Compound  Symmetry  Case  Method  Remark  E_strained − E_unstrained [meV/atom]  Average in-plane stress (tensile positive) [GPa]
tetragonal UIr2Ge2 (uranium iridium germanide)  I4/mmm  +3% isotropic strain within the (001) plane  CHGNet 0.3.0 (machine-learned potential)  not the ground state  5.386  1.073